DFT results

We ran DFT-PBEsol on In4GaBAs6 in Cm, #8 and found that its E_f is 0.0 eV per atom.
When TiNbCo4 in F-43m is calculated with DFT (LDA), the E_f is -0.3 eV per atom.
When Zr4CdAlC2 in P-6m2, #187 is calculated with DFT-PBEsol (remark: doubtful: it includes the strain energy of another functional's geometry), the E_f is -0.7 eV per atom.
When CoPt2Ni2Si4 in P3m1, #156 is calculated with DFT-PBEsol, the E_f is -0.4 eV per atom.
When W3AlC2 in P63/mmc, #194 is calculated with BLYP (remark: doubtful: it includes the strain energy of another functional's geometry), the E_f is 0.1 eV per atom.
We ran DFT-PBEsol on TiPt3Si3Ge in Pm, #6 and found that its E_f is -0.6 eV per atom.
When Bi2ScAlO6 in P4/mmm, #123 is calculated with DFT-PBE (remark: doubtful: it includes the strain energy of another functional's geometry), the E_f is -1.9 eV per atom.
We ran DFT-PBE on BaPbRu2O6 in I-42m, #121 and found that its E_f is -1.3 eV per atom.
Measurements on LaAlO3 (perovskite, R-3c) find a formation enthalpy of -1801.6 kJ/mol (298 K). When LaAlO3 in P3m1, #156 is calculated with DFT-PBE, the E_f is -2.7 eV per atom.
When CdZnSeTe in R3m, #160 is calculated with DFT (LDA), the E_f is -0.3 eV per atom.
When Fe3Rh4In in Pmmm, #47 is calculated with DFT-PBEsol, the E_f is -0.1 eV per atom.
When Ga2PSb in P3m1, #156 is calculated with DFT (r2SCAN), the E_f is -0.3 eV per atom.